{"formula": "O_i at the a-SiO2/a-InGaZnO4 interface (model no. 2)", "case": "4.0 Å deep in a-InGaZnO4 from interface 2, coordination 2 In + 1 Zn (q = +1), 2 In + 1 Zn (q = -2)", "xc": "HSE06", "remark": "one site in one model; the defect moves or rebonds away from this site", "total spin magnetic moment (q = 0) [Bohr magnetons]": 0.00, "shortest interatomic distance from the O atom to a bonded neighbour, Zn, charge state 0 [Å]": 1.969, "IAO atomic charge of O for the defect in charge state 0 [e]": -0.97}
{"formula": "interstitial C near the interface of Al2O3 on 4H-SiC(0001)", "case": "0.7 Å into the amorphous Al2O3 from interface 1, the Si face, (0001), of 4H-SiC against Al2O3, bonded to 1 C + 3 Si at charge +2, bonded to 4 Si at charge -2", "xc": "HSE06", "remark": "one site in one model; its depth differs with its charge", "total spin magnetic moment (q = +1) [Bohr magnetons]": 1, "d(C–C), shortest bond of the C atom, q = +1 [Å]": 1.531, "IAO atomic charge of C for the defect in charge state +1 [e]": -0.78, "Hirshfeld spin moment of the C atom carrying the most spin, charge state +1 [Bohr magnetons]": 0.37}
{"formula": "N_3≡Mg configuration, Mg substituting for the dangling-bond Ga, near the interface of SiO2 on the polar Al0.25Ga0.75N faces", "case": "0.6 Å from interface 1 on the Al0.25Ga0.75N side, metal-face Al0.25Ga0.75N(0001) in contact with SiO2", "xc": "HSE06", "remark": "one site in one model; a broken-symmetry spin state; its depth differs with its charge", "total spin magnetic moment (q = +2) [Bohr magnetons]": 0.00, "shortest interatomic distance from the Mg atom to a bonded neighbour, O, charge state +2 [Å]": 1.963, "IAO atomic charge of Mg for the defect in charge state +2 [e]": 1.69, "Hirshfeld spin moment of the N atom carrying the most spin, charge state +2 [Bohr magnetons]": 0.74}
{"formula": "vacant oxygen site near the boundary between (11-20)-oriented ZnO and its amorphous Al2O3 overlayer", "case": "d = 3.8 Å from interface 1 into ZnO, NN: 4 Zn", "xc": "HSE06", "remark": "one site in one model", "total spin magnetic moment (q = +1) [Bohr magnetons]": 1, "minimum zinc–zinc separation across the vacancy in the +1 charge state [Å]": 3.34, "Hirshfeld spin moment of the Zn atom carrying the most spin, charge state +1 [Bohr magnetons]": 0.17}
{"formula": "H_ad–Ni_W complex, free-standing 2H-phase WS2 single layer", "xc": "HSE06", "remark": "the spin is unsure; such sites, shapes and spins missed their lab check", "spin magnetic moment per supercell, charge state 0 [Bohr magnetons]": 3, "spin magnetic moment per supercell, charge state -1 [Bohr magnetons]": 0.0}
{"formula": "V_Si near the SiO2/4H-SiC(1-100) interface", "case": "on the 4H-SiC side, 2.1 Å from interface 2, site with 4 C nearest neighbors", "xc": "HSE06", "remark": "one site in one model; the defect moves or rebonds away from this site", "total spin magnetic moment (q = 0) [Bohr magnetons]": 0.00, "minimum carbon–carbon separation across the vacancy in the 0 charge state [Å]": 1.57}
{"formula": "lone HCl molecule on free-standing monolayer 1H-MoS2 with a hole of one ring made by removing three Mo and three S columns", "case": "dissociated, chemisorbed", "xc": "rev-vdW-DF2 on r2SCAN+rVV10 geometries", "remark": "one such state, which may not be the lowest", "net spin magnetisation [Bohr magnetons]": 0.00}
{"formula": "Si dangling bond (Si_3≡Si•) with added S near the HfO2/Si(001) interface", "case": "0.6 Å into the silicon from its upper (001) interface with HfO2 (interface 1)", "xc": "HSE06", "remark": "one site in one model; the passivant also bonds to other atoms; its depth differs with its charge", "total spin magnetic moment (q = -1) [Bohr magnetons]": 0.00, "shortest interatomic distance from the S atom to a bonded neighbour, Si, charge state -1 [Å]": 2.111, "IAO atomic charge of S for the defect in charge state -1 [e]": -0.52}
{"formula": "an In vacancy near the interface of Al2O3 on cation-terminated In0.5Ga0.5As(001)", "case": "6.4 Å into the In0.5Ga0.5As from interface 2, the lower cation-terminated (001) face of In0.5Ga0.5As against Al2O3, at a site bonded to 4 As", "xc": "HSE06", "remark": "one site in one model; the defect moves or rebonds away from this site", "total spin magnetic moment (q = 0) [Bohr magnetons]": 1, "minimum arsenic–arsenic separation across the vacancy in the 0 charge state [Å]": 2.47, "Hirshfeld spin moment of the Ga atom carrying the most spin, charge state 0 [Bohr magnetons]": 0.20}
{"formula": "one Cl atom on free-standing monolayer h-BN with a Stone-Wales defect", "case": "the relaxed defect's two sides differ, and one is called the upper, where it lands from below", "xc": "rev-vdW-DF2 on r2SCAN+rVV10 geometries", "remark": "bonds of the sheet break open; new bonds form within the sheet; the atom heals the defect", "net spin magnetisation [Bohr magnetons]": 1}
{"formula": "interstitial O near the interface of amorphous La2O3 on amorphous SiO2", "case": "2.7 Å into the amorphous La2O3 from interface 1, bonded to 2 La + 1 O at charge 0, bonded to 3 La + 1 Si at charge -2", "xc": "HSE06", "remark": "one site in one model", "total spin magnetic moment (q = -1) [Bohr magnetons]": 1, "shortest interatomic distance from the O atom to a bonded neighbour, La, charge state -1 [Å]": 2.575, "IAO atomic charge of O for the defect in charge state -1 [e]": -0.50, "Hirshfeld spin moment of the O atom carrying the most spin, charge state -1 [Bohr magnetons]": 0.77}
{"formula": "interstitial C near the interface of HfO2/SiO2 on Si(001) (model 2)", "case": "0.1 Å into the amorphous SiO2 from interface 3, the second interface of SiO2 with HfO2, bonded to 2 O + 1 Si at charge +2, bonded to 1 Hf + 1 O + 1 Si at charge -1", "xc": "HSE06", "remark": "one site in one model", "total spin magnetic moment (q = +2) [Bohr magnetons]": 0.00, "shortest interatomic distance from the C atom to a bonded neighbour, O, charge state +2 [Å]": 1.253, "IAO atomic charge of C for the defect in charge state +2 [e]": 0.31}
{"formula": "one O atom on free-standing graphene with a divacancy whose 4 rim atoms each carry one H", "case": "at its deepest site", "xc": "HSE06-D3(BJ) on r2SCAN+rVV10 geometries", "remark": "a lower state that displaces an atom of the sheet isn't counted", "net spin magnetisation [Bohr magnetons]": 2}
{"formula": "a P vacancy near the interface of HfO2 on In-terminated InP(001)", "case": "8.0 Å into the InP from interface 1, the upper cation-terminated (001) face of InP against HfO2, at a site bonded to 4 In", "xc": "HSE06", "remark": "one site in one model", "total spin magnetic moment (q = +1) [Bohr magnetons]": 0.00, "minimum indium–indium separation across the vacancy in the +1 charge state [Å]": 3.19}
{"formula": "In replacing P near the interface between pseudomorphic In0.5Ga0.5As and the InP(001) substrate", "case": "d = 2.1 Å from interface 1 into InP, NN: 4 In", "xc": "HSE06", "remark": "one site in one model", "total spin magnetic moment (q = -2) [Bohr magnetons]": 0.00, "d(In–In), shortest bond of the In atom, q = -2 [Å]": 2.639, "IAO atomic charge of In for the defect in charge state -2 [e]": -0.44}
{"formula": "In-site vacancy near the interface of Al2O3 atop In-terminated InP(001)", "case": "9.4 Å into the InP from interface 2, the lower cation-terminated (001) face of InP against Al2O3, at a site bonded to 4 P", "xc": "HSE06", "remark": "one site in one model; the defect moves or rebonds away from this site", "total spin magnetic moment (q = +1) [Bohr magnetons]": 0.00, "minimum phosphorus–phosphorus separation across the vacancy in the +1 charge state [Å]": 2.26}